Computed values

[r²SCAN] a-InGaZnO4 obtained at a quenching rate of 3 K ps⁻¹, In atom (with a share of the trapped electrons; neighbours O at 2.14, 2.31 and 2.35 Å; nearest metal Zn at 2.77 Å; 2.56 Å from the defect) at interstitial H (charge -1; as a hydroxyl; nearest metals Ga at 2.4 Å, In at 2.6 Å, Ga at 2.7 Å, Ga at 2.9 Å and Zn at 3.1 Å) (remark: not checked against measurements; a learned potential made the glass; metals trap two of the electrons, and in HSE06 such forms are almost never as stable as charge +1; without the cell's charged background, about 0.2 eV higher per unit of positive charge; with the core hole its sign may differ): initial-state In 1s binding-energy shift (relative to its element's mean in the defect-free film) = 0.46 eV, initial-state In 1s binding-energy shift (relative to the same atom without the defect) = 0.02 eV
[r²SCAN] amorphous In-Zn-O with In:Zn = 1:1, In atom (bonded to 5 O; 3.92 Å from the defect) at interstitial H (charge -1; as H on metal; nearest metals Zn at 1.6 Å, Zn at 1.8 Å, In at 2.6 Å, In at 2.8 Å and Zn at 3.2 Å) (remark: not checked against measurements; a learned potential made the glass; usually not the lowest form at this charge; includes a lasting rearrangement of the glass; without the cell's charged background, about 0.2 eV higher per unit of positive charge; with the core hole its sign may differ): initial-state In 1s binding-energy shift (relative to its element's mean in the defect-free film) = -0.18 eV, initial-state In 1s binding-energy shift (relative to the same atom without the defect) = 0.06 eV
[r²SCAN] amorphous In2O3, In atom (bonded to 5 O; to 6 O without the defect; 3.03 Å from the defect) at an O vacancy (charge +2; the missing O was bonded to 4 In; nearest metals In at 1.9 Å, In at 2.3 Å, In at 2.6 Å, In at 2.8 Å and In at 3.0 Å) (remark: not checked against measurements; a learned potential made the glass; without the cell's charged background, about 0.2 eV higher per unit of positive charge; with the core hole its sign may differ): initial-state In 1s binding-energy shift (relative to its element's mean in the defect-free film) = 0.21 eV, initial-state In 1s binding-energy shift (relative to the same atom without the defect) = 0.41 eV
[r²SCAN] amorphous 4:1:1 indium-gallium-zinc oxide, In atom (bonded to 6 O; 3.95 Å from the defect) at interstitial H (charge -1; as H on metal; nearest metals In at 1.9 Å, Zn at 2.0 Å, In at 2.0 Å, Ga at 3.2 Å and In at 3.5 Å) (remark: not checked against measurements; a learned potential made the glass; usually not the lowest form at this charge; without the cell's charged background, about 0.2 eV higher per unit of positive charge; with the core hole its sign may differ): initial-state In 1s binding-energy shift (relative to its element's mean in the defect-free film) = -0.11 eV, initial-state In 1s binding-energy shift (relative to the same atom without the defect) = 0.07 eV